## Zr at a Σ = 5 (001) twist boundary in fcc Cu, substituting on the most open Cu site, one solute atom per 0.64 nm²
r2SCAN results
remark: this method missed its lab check
segregation energy relative to a substitutional site in bulk Cu (negative = favorable segregation): -0.85 eV

## one Au atom on free-standing pristine monolayer GaSe, where it lands, in a periodic sheet of 64 atoms
HSE06+rVV10 on r2SCAN+rVV10 geometries results
HOMO energy referenced to vacuum at the atom-bearing face: -5.07 eV
lowest unoccupied molecular orbital (LUMO) energy with respect to the vacuum on the atom's side of the sheet: -4.22 eV

## CH$_{3}$NCH$_{2}$/HfN(100) with mixed Hf/N termination
rev-vdW-DF2 results
remark: this method missed its lab check; the program warned about an electronic state
E$_{ads}$ (negative if bound): -1.97 eV
formation energy w.r.t. CH$_{4}$(g) + NH$_{3}$(g) + H$_{2}$(g): 1.14 eV

## amorphous phase of In-Ga-Zn-O with 3:2:1 cation stoichiometry, O atom (bonded to 2 In and 1 Zn; 3.25 Å from the defect) at an O vacancy (charge 0; the missing O was bonded to 2 In and 2 Ga; nearest metals In at 2.1 Å, In at 2.1 Å, Ga at 2.1 Å, Ga at 2.4 Å and In at 3.5 Å)
HSE06 on r2SCAN geometries results
remark: such values missed their lab check; a learned potential made the glass
C_Q(¹⁷O): 4.46 MHz

## initially bare monoclinic ZrO2(-111), after adsorbing 10.5 HCl per nm², reaction HCl(g) → HCl(surface, split or whole), 1.33 nm² cell
r2SCAN+rVV10 results
remark: not checked against measurements; a rebuilt layer, which a real surface needn't reach
coverage-averaged reaction energy, 0 → this coverage: -1.04 eV
mean energy change of the reaction on going from 6.8 nm⁻² to this coverage: -0.20 eV

## interstitial F at the Σ5 (310)[001] symmetric tilt grain boundary in fluorite NiSi$_{2}$, one solute atom per 0.92 nm²
PBEsol results
remark: not checked against measurements; the fracture surfaces are metastable; the cut leaves faces that lie above the crystal's plain ones
Rice-Wang change in cleavage work per impurity atom (negative when embrittling), impurity left in place on cleavage: -0.71 eV

## initially bare Ni(111), after adsorbing 6.4 H per nm², 0.62 nm² cell
r2SCAN+rVV10 results
remark: from a provisional projection
average back-bond ICOHP to Ni before surface modification (bonds that stay intact, surface Ni that receives 1 added H): -1.09 eV
mean ICOHP of remaining nickel–nickel back bonds after the modification at surface Ni attached to 1 added H: -1.03 eV

## gaseous LaBr, name: lanthanum monobromide
r2SCAN-D4//ωB97X-D3(BJ) results
remark: not checked against measurements
first VDE of the corresponding monoanion: 0.96 eV

## indium zinc oxide (amorphous, 1 In per 1 Zn), In atom (neighbours O at 2.03, 2.09, 2.12, 2.18 and 2.32 Å; nearest metal Zn at 3.11 Å; 3.28 Å from the defect) at interstitial H (charge 0; as H on metal; nearest metals Zn at 1.7 Å, Zn at 1.8 Å, In at 2.4 Å, Zn at 3.2 Å and In at 3.3 Å)
LAK on r2SCAN geometries results
remark: a learned potential made the glass; the structure isn't a minimum in HSE06; this form is never the stable one in HSE06
l = 0 component of the spin population in the atom's PAW augmentation sphere: -0.002 electrons
atomic p spin population (PAW sphere): -0.002 electrons
d spin density integrated over the atom's PAW sphere: 0.000 electrons

## clean TiN(100), ordered monolayer of the phosphonic acid C6H7O3P (R-PO(OH)2 → RPO3H* + ½ H2, R = phenyl), 4.48 molecules per nm², 2 per cell
rev-vdW-DF2 results
remark: this kind of calculation missed its lab check; such changes were mostly too negative
ΔWF upon coating: 0.07 eV

## the gas-phase dissociative ionization e⁻ + SiOF → SiO⁺ + F + 2 e⁻
B2GP-PLYP-D3(BJ)//ωB97X-D3(BJ) results
remark: not checked against measurements
thermodynamic threshold energy at 0 K: 15.20 eV

## hydroxylated α-Al2O3(0001), with 15.3 bridging OH per nm², C atom (in C3H7Cl2Si; bonded to 2 H, C and Si) of the adsorbed product of the step O-H* + Si(nPr)Cl3 → O-Si(nPr)Cl2* + HCl, coverage 0.73 per nm²
HSE06 ΔSCF on r2SCAN+rVV10 geometries results
remark: its lab check passed, but had no case like this; the product may have lower forms
C 1s XPS peak position on a binding-energy scale zeroed at the adsorbate-free surface's vacuum level and calibrated with one measured line: 288.43 eV